DFT results

1. Cu substituting for Ru at the Σ7 (321)[-111] symmetric tilt grain boundary in CsCl-type RuAl, solute concentration at the boundary of 1 atom/1.00 nm²: RPBE (remark: not checked against measurements) minimum segregation energy over all sites, relative to a substitutional site in bulk RuAl (negative if bound) -0.49 eV